Simulation summary

## HfTi3O8 (Cm), -2.4% biaxial strain in the (001) plane
DFT (PBEsol) results
hole effective mass (harmonic mean over directions): 3.056 mₑ
average in-plane stress (σ_xx + σ_yy)/2 (tensile > 0): -8.564 GPa

## ordered Ge₀.₂₅Si₀.₇₅ (P-4m2)
DFT (PBEsol) results
remark: doubtful: the gap is so narrow that the bands may be inverted
conduction-band effective mass: 0.28 mₑ